We ran r2SCAN on an In atom (bonded to 4 O and 1 H; to 5 O without the defect; 1.92 Å from the defect) at an O vacancy holding one H (charge +1; as H on metal; the missing O was bonded to 1 In and 2 Zn; nearest metals Zn at 1.9 Å, In at 2.0 Å, Zn at 2.0 Å, In at 3.2 Å and Zn at 3.3 Å) in indium zinc oxide (amorphous, 1 In per 2 Zn) (remark: such values missed their lab check, which had only other elements; a learned potential made the glass) and found that its ¹¹⁵In C_Q is 175 MHz and its asymmetry parameter of the nuclear quadrupole interaction is 0.82.
When an In atom (bonded to 6 O at 2.06 to 2.51 Å) in amorphous In2O3 (defect-free, quenched sample 3) is calculated with r²SCAN with semicore states (remark: such values missed their lab check, which had only other elements; a learned potential made the glass), the ¹¹⁵In C_Q is 273 MHz.
When an In atom (bonded to 5 O; 3.76 Å from the defect) at an O vacancy (charge +2; the missing O was bonded to 1 In and 2 Ga; nearest metals Ga at 1.9 Å, In at 2.5 Å, Ga at 2.7 Å, In at 3.4 Å and Ga at 3.5 Å) in indium gallium oxide (amorphous, 1 In per 1 Ga) is calculated with HSE06 on r²SCAN geometries (remark: such values missed their lab check, which had only other elements; a learned potential made the glass; includes a lasting rearrangement of the glass; the sign means little, as η is near 1), the ¹¹⁵In C_Q is -201 MHz.
We ran LAK on r²SCAN geometries on an In atom (bonded to 5 O; 3.27 Å from the defect) at interstitial H (charge +1; as a hydroxyl; nearest metals In at 2.4 Å, In at 2.6 Å, Ga at 2.7 Å, In at 3.1 Å and In at 3.3 Å) in amorphous In-Ga-Zn oxide (In:Ga:Zn = 2:2:1) (remark: such values missed their lab check, which had only other elements; a learned potential made the glass; includes a lasting rearrangement of the glass; the sign means little, as η is near 1) and found that its ¹¹⁵In C_Q is 181 MHz.
When an In atom (with a share of the trapped electrons; neighbours O at 2.20, 2.25, 2.26 and 2.35 Å; nearest metal Zn at 2.76 Å; 1.75 Å from the defect) at an O vacancy (charge 0; the missing O was bonded to 1 In, 1 Ga and 1 Zn; nearest metals In at 1.8 Å, Zn at 1.9 Å, Ga at 2.3 Å, In at 2.9 Å and In at 3.5 Å) in amorphous form of InGaZnO4 is calculated with LAK on r²SCAN geometries (remark: such values missed their lab check, which had only other elements; a learned potential made the glass), the ¹¹⁵In C_Q is -250 MHz and the asymmetry parameter of the nuclear quadrupole interaction is 0.28.
We ran r2SCAN on an In atom (with a share of the trapped electrons; neighbours O at 2.15, 2.21, 2.27 and 2.28 Å; nearest metal In at 2.80 Å; 1.74 Å from the defect) at an O vacancy (charge 0; the missing O was bonded to 3 In; nearest metals In at 1.7 Å, In at 2.0 Å, In at 2.6 Å, Zn at 3.3 Å and In at 3.6 Å) in amorphous In-Ga-Zn oxide (In:Ga:Zn = 3:1:1) (remark: such values missed their lab check, which had only other elements; a learned potential made the glass) and found that its ¹¹⁵In C_Q is -179 MHz and its asymmetry parameter of the nuclear quadrupole interaction is 0.46.
We ran r2SCAN on an In atom (bonded to 5 O; to 6 O without the defect; 3.44 Å from the defect) at interstitial H (charge -1; as H on metal; nearest metals In at 1.9 Å, In at 2.0 Å, Ga at 3.0 Å, In at 3.1 Å and In at 3.4 Å) in indium gallium oxide (amorphous, 3 In per 1 Ga) (remark: such values missed their lab check, which had only other elements; a learned potential made the glass; usually not the lowest form at this charge; includes a lasting rearrangement of the glass) and found that its ¹¹⁵In C_Q is -294 MHz and its asymmetry parameter of the nuclear quadrupole interaction is 0.47.
When an In atom (bonded to 6 O; 2.98 Å from the defect) at interstitial H (charge -1; as H on metal; nearest metals Zn at 1.6 Å, In at 2.1 Å, In at 2.9 Å, In at 3.0 Å and In at 3.1 Å) in a-InGaZnO (In:Ga:Zn = 4:2:3) is calculated with HSE06 on r²SCAN geometries (remark: such values missed their lab check, which had only other elements; a learned potential made the glass; usually not the lowest form at this charge), the ¹¹⁵In C_Q is 164 MHz.
We ran HSE06 on r²SCAN geometries on an In atom (bonded to 6 O; 3.54 Å from the defect) at an O vacancy holding two H (charge 0; as two H on metals; the missing O was bonded to 1 Ga and 3 Zn; nearest metals Zn at 1.7 Å, Zn at 1.9 Å, Zn at 1.9 Å, Ga at 2.4 Å and In at 3.5 Å) in a-InGaZnO (In:Ga:Zn = 1:2:1) (remark: such values missed their lab check, which had only other elements; a learned potential made the glass; includes a lasting rearrangement of the glass) and found that its ¹¹⁵In C_Q is 115 MHz.
When an In atom (bonded to 5 O and 1 H; to 6 O without the defect; 1.97 Å from the defect) at an O vacancy holding two H (charge +2; as one H on metal and a hydroxyl; the missing O was bonded to 1 In and 2 Ga; nearest metals Ga at 2.0 Å, In at 2.0 Å, Ga at 2.5 Å, Zn at 3.5 Å and Ga at 3.5 Å) in amorphous In-Ga-Zn oxide (In:Ga:Zn = 2:3:1) is calculated with r2SCAN (remark: such values missed their lab check, which had only other elements; a learned potential made the glass), the ¹¹⁵In C_Q is 210 MHz and the asymmetry parameter of the nuclear quadrupole interaction is 0.48.
We ran HSE06 on r²SCAN geometries on an In atom (bonded to 6 O; 2.93 Å from the defect) at an O vacancy holding two H (charge +2; as one H on metal and a hydroxyl; the missing O was bonded to 3 In and 1 Ga; nearest metals In at 2.2 Å, In at 2.2 Å, In at 2.3 Å, Ga at 2.4 Å and In at 3.1 Å) in a-InGaZnO (In:Ga:Zn = 4:1:1) (remark: such values missed their lab check, which had only other elements; a learned potential made the glass) and found that its ¹¹⁵In C_Q is 230 MHz.
When an In atom (bonded to 5 O; to 6 O without the defect; 3.35 Å from the defect) at interstitial H (charge -1; as a hydroxyl; nearest metals In at 2.5 Å, In at 2.8 Å, In at 2.8 Å, In at 3.1 Å and In at 3.4 Å) in indium zinc oxide (amorphous, 2 In per 1 Zn) is calculated with HSE06 on r²SCAN geometries (remark: such values missed their lab check, which had only other elements; a learned potential made the glass; metals trap two of the electrons, and in HSE06 such forms are almost never as stable as charge +1; includes a lasting rearrangement of the glass), the ¹¹⁵In C_Q is 235 MHz.
We ran r2SCAN on an In atom (bonded to 6 O and 1 H; to 6 O without the defect; 2.22 Å from the defect) at interstitial H (charge -1; as H on metal; nearest metals In at 1.8 Å, In at 2.2 Å, Ga at 2.3 Å, In at 2.6 Å and Ga at 3.5 Å) in indium gallium oxide (amorphous, 2 In per 1 Ga) (remark: such values missed their lab check, which had only other elements; a learned potential made the glass; usually not the lowest form at this charge) and found that its ¹¹⁵In C_Q is -221 MHz and its asymmetry parameter of the nuclear quadrupole interaction is 0.67.
When an In atom (bonded to 5 O; to 6 O without the defect; 2.33 Å from the defect) at an O vacancy holding one H (charge +1; as H on metal; the missing O was bonded to 4 In; nearest metals In at 2.1 Å, In at 2.2 Å, In at 2.3 Å, In at 2.6 Å and In at 3.5 Å) in a-InGaZnO (In:Ga:Zn = 10:1:1) is calculated with LAK on r²SCAN geometries (remark: such values missed their lab check, which had only other elements; a learned potential made the glass), the ¹¹⁵In C_Q is -191 MHz.
We ran HSE06 on r²SCAN geometries on an In atom (bonded to 6 O; to 5 O without the defect; 3.59 Å from the defect) at an O vacancy (charge +2; the missing O was bonded to 2 In, 1 Ga and 1 Zn; nearest metals In at 2.1 Å, Ga at 2.2 Å, Zn at 2.5 Å, Zn at 3.6 Å and In at 3.6 Å) in amorphous In-Ga-Zn oxide (In:Ga:Zn = 1:3:2) (remark: such values missed their lab check, which had only other elements; a learned potential made the glass) and found that its ¹¹⁵In C_Q is -321 MHz.
When an In atom (bonded to 4 O; to 5 O without the defect; 3.56 Å from the defect) at interstitial H (charge -1; as a hydroxyl; nearest metals In at 2.6 Å, In at 2.6 Å, Ga at 2.6 Å, In at 3.0 Å and In at 3.1 Å) in amorphous In-Ga-Zn oxide (In:Ga:Zn = 2:1:1) is calculated with HSE06 on r²SCAN geometries (remark: such values missed their lab check, which had only other elements; a learned potential made the glass; it may ionize in a larger cell; metals trap two of the electrons, and in HSE06 such forms are almost never as stable as charge +1; includes a lasting rearrangement of the glass), the ¹¹⁵In C_Q is -349 MHz.